Calculated properties

compound, symmetry, system, method, remark, result
beta-Ga2O3, -, "Re_Ga defect, on the Ga site with 4 O neighbours at a mean 1.84 Å, net spin 0 μB at charge +4 and 1 μB at charge +3, in a metastable form at charge +3", HISS, "one vibration describes it poorly; the host also self-traps holes; such barriers missed their lab check, and real ones can be far lower", "Eb,p (classical, CC diagram, q = +3 before capture) 0.00 eV; Marcus activation energy for hole capture by the defect in charge state +3 0.00 eV"
HfO2, Pca2_1, "C_O defect, on the O site with 3 Hf neighbours at a mean 2.10 Å, net spin 1 μB at charge +1 and 0 μB at charge 0, in a metastable form at charge +1", DD-r2SCAN, "from an extrapolated curve; such barriers missed their lab check, and real ones can be far lower", "Eb,p (classical, CC diagram, q = 0 before capture) 1.21 eV"
rutile SnO2, P42/mnm, "Cu on Sn's site, net spin 3 μB at charge 0 and 2 μB at charge -1", HSE06 hybrid DFT, "the spin is unsure; such barriers missed their lab check, and real ones can be far lower", "classical electron-capture energy barrier from the crossing of the configuration-coordinate curves, initial charge 0 0.22 eV"
4H-SiC, -, "O_i-Vac_Si, on the hexagonal site of Si, net spin 1 μB at charge +1 and 0 μB at charge 0", HISS, "the same atoms are lower as another defect; the spin is unsure; may be a broken-symmetry spin state; the carrier changes its orbital on the way; from an extrapolated curve; such barriers missed their lab check, and real ones can be far lower", "classical electron-capture energy barrier from the crossing of the configuration-coordinate curves, initial charge +1 0.46 eV; Eb,p (classical, CC diagram, q = 0 before capture) 0.03 eV"
ZnO, -, "As_O defect, net spin 2 μB at charge +1 and 1 μB at charge 0", r2SCAN meta-GGA, "from an extrapolated curve; such barriers missed their lab check, and real ones can be far lower", "classical electron-capture energy barrier from the crossing of the configuration-coordinate curves, initial charge +1 0.02 eV; Eb,p (classical, CC diagram, q = 0 before capture) 0.00 eV"
rutile TiO2, P4_2/mnm, "Au_Ti defect, net spin 0 μB at charge -1 and 1 μB at charge -2", HISS, "depends on the cell's size; a lower state was found; from an extrapolated curve; such barriers missed their lab check, and real ones can be far lower", "classical electron-capture energy barrier from the crossing of the configuration-coordinate curves, initial charge -1 0.00 eV"
alpha-aluminium oxide, -, "Bi-on-Al substitution, spin-polarized, total moment 0 μB at charge state 0 and 1 μB at charge state -1", HISS, "such barriers missed their lab check, and real ones can be far lower", "classical electron-capture energy barrier from the crossing of the configuration-coordinate curves, initial charge 0 0.00 eV; Marcus barrier for electron capture in charge state 0 0.00 eV"
GaAs, -, "W_i defect, net spin 1 μB at charge +1 and 0 μB at charge 0", r2SCAN meta-GGA, "from an extrapolated curve; such barriers missed their lab check, and real ones can be far lower", "Eb,p (classical, CC diagram, q = 0 before capture) 0.61 eV"
baddeleyite (ZrO2), -, "Pb_Zr defect, net spin 1 μB at charge +1 and 0 μB at charge 0", HISS, "the host also self-traps holes; from an extrapolated curve; such barriers missed their lab check, and real ones can be far lower", "Eb,p (classical, CC diagram, q = 0 before capture) 0.06 eV; Marcus activation energy for hole capture by the defect in charge state 0 0.06 eV"
beta-Si3N4, -, "Hf_Si-Ge_Si, net spin 0 μB at charge 0 and 1 μB at charge -1", HISS, "one charge is never the lowest (negative U); the pair isn't bound at some charges; such barriers missed their lab check, and real ones can be far lower", "classical electron-capture energy barrier from the crossing of the configuration-coordinate curves, initial charge 0 0.08 eV; Marcus barrier for electron capture in charge state 0 0.02 eV"
wurtzite GaN, P63mc, "Mg on Ga's site next to a vacancy of Ga, net spin 2 μB at charge -2 and 1 μB at charge -3", DD-r2SCAN, "the pair isn't bound at some charges; such barriers missed their lab check, and real ones can be far lower", "classical electron-capture energy barrier from the crossing of the configuration-coordinate curves, initial charge -2 0.10 eV; Marcus barrier for electron capture in charge state -2 0.12 eV; Marcus activation energy for hole capture by the defect in charge state -3 1.31 eV"
c-In2O3, -, "Ir_In defect, on the In site with 6 O neighbours at a mean 2.18 Å, net spin 2 μB at charge +2 and 1 μB at charge +1", HISS, "from an extrapolated curve; such barriers missed their lab check, and real ones can be far lower", "classical electron-capture energy barrier from the crossing of the configuration-coordinate curves, initial charge +2 0.37 eV"
HfZrO4, Pc, "S_O defect, on the O site with 2 Hf + 2 Zr neighbours at a mean 2.19 Å, net spin 0 μB at charge +6 and 1 μB at charge +5", r2SCAN meta-GGA, "it has rearranged away from the named sites; one charge is never the lowest (negative U); an unsure charge correction; the carrier changes its orbital on the way; a lower structure may be missing; the host also self-traps holes; such barriers missed their lab check, and real ones can be far lower", "Eb,p (classical, CC diagram, q = +5 before capture) 0.00 eV; Marcus activation energy for hole capture by the defect in charge state +5 0.01 eV"
diamond cubic Si, Fd-3m, "Ge on Si's site next to interstitial Si, net spin 0 μB at charge +2 and 1 μB at charge +1", r2SCAN meta-GGA, "one charge is never the lowest (negative U); such barriers missed their lab check, and real ones can be far lower", "Eb,p (classical, CC diagram, q = +1 before capture) 0.00 eV"
zinc-blende CdTe, F-43m, "interstitial H, net spin 1 μB at charge 0 and 0 μB at charge -1", r2SCAN meta-GGA, "one charge is never the lowest (negative U); one vibration describes it poorly; from an extrapolated curve; such barriers missed their lab check, and real ones can be far lower", "Eb,p (classical, CC diagram, q = -1 before capture) 0.00 eV"
AlN, -, "Tc_Al defect, net spin 2 μB at charge +2 and 1 μB at charge +1", r2SCAN meta-GGA, "such barriers missed their lab check, and real ones can be far lower", "Eb,p (classical, CC diagram, q = +1 before capture) 0.30 eV; Marcus activation energy for hole capture by the defect in charge state +1 0.27 eV"
diamond (C), -, "H_i-As_C, net spin 0 μB at charge +2 and 1 μB at charge +1", r2SCAN meta-GGA, "the pair isn't bound at some charges; such barriers missed their lab check, and real ones can be far lower", "Eb,p (classical, CC diagram, q = +1 before capture) 0.10 eV"
GaP, -, "Ni_Ga defect, net spin 2 μB at charge -1 and 1 μB at charge -2", DD-r2SCAN, "such barriers missed their lab check, and real ones can be far lower", "classical electron-capture energy barrier from the crossing of the configuration-coordinate curves, initial charge -1 0.46 eV; Marcus barrier for electron capture in charge state -1 0.32 eV"
cubic Y2O3, Ia-3, "Sb_Y defect, on the Y site with 6 O neighbours at a mean 2.28 Å, net spin 1 μB at charge -1 and 0 μB at charge -2", HISS, "one charge is never the lowest (negative U); such barriers missed their lab check, and real ones can be far lower", "classical electron-capture energy barrier from the crossing of the configuration-coordinate curves, initial charge -1 0.03 eV; Marcus barrier for electron capture in charge state -1 0.04 eV"
wurtzite BeO, P63mc, "vacancy of O, net spin 1 μB at charge -1 and 0 μB at charge -2", r2SCAN meta-GGA, "one charge is never the lowest (negative U); such barriers missed their lab check, and real ones can be far lower", "classical electron-capture energy barrier from the crossing of the configuration-coordinate curves, initial charge -1 0.29 eV; Marcus barrier for electron capture in charge state -1 0.12 eV"